{"formula": "hexagonal V3Sr5O13", "sg": "P63/m", "xc": "r²SCAN", "calculated band gap [eV]": 1.93}
{"formula": "Cd4Te2SeS", "sg": "I-4", "xc": "HSE06", "calculated band gap [eV]": 1.55}
{"formula": "monoclinic Ho5PbTe5", "sg": "C2/m", "xc": "r2SCANh", "remark": "4f levels left out", "calculated band gap [eV]": 0.00}
{"formula": "Zr3TiAs4", "sg": "P3m1", "xc": "r²SCAN", "calculated band gap [eV]": 0.00}
{"formula": "hexagonal PdBaAs", "sg": "P-6m2", "xc": "r²SCAN", "calculated band gap [eV]": 0.00}
{"formula": "monoclinic SnHgAg2Se2S2", "sg": "C2", "xc": "HSE06+D3", "calculated band gap [eV]": 0.77}
{"formula": "aluminate sodalite Al6Cd4O12Te", "xc": "HSE06", "calculated band gap [eV]": 3.92}
{"formula": "C4N5S3", "sg": "P21/c", "xc": "DD-RSH-CAM", "calculated band gap [eV]": 0.88}
{"formula": "ErTiO3Br", "sg": "C2/m", "xc": "HSE06", "remark": "4f levels left out", "calculated band gap [eV]": 4.23}
{"formula": "K2NiF4-type Ca2GeO4", "xc": "HSE06", "calculated band gap [eV]": 5.09}
{"formula": "GeMoO2", "sg": "R-3m", "xc": "r2SCAN+rVV10", "calculated band gap [eV]": 0.00}
{"formula": "pyrochlore Sn2Bi2O7", "xc": "HSE06", "calculated band gap [eV]": 3.83, "experiment": "Sn2Bi2O7 (phase not stated): optical gap = 2.75 eV (Tauc plot, hydrothermal powder, UV-vis diffuse reflectance)"}
{"formula": "BaSr4O5", "sg": "C2/m", "xc": "DD-r2SCANH with spin-orbit coupling", "calculated band gap [eV]": 5.60}
{"formula": "monoclinic Bi3LiS5", "sg": "C2/m", "xc": "HSE06", "calculated band gap [eV]": 1.77}
{"formula": "monoclinic HfTl2Te3", "sg": "P21/m", "xc": "HSE06", "calculated band gap [eV]": 0.34}
{"formula": "Ruddlesden-Popper Fe2Sr3O6", "xc": "HSE06", "calculated band gap [eV]": 3.23}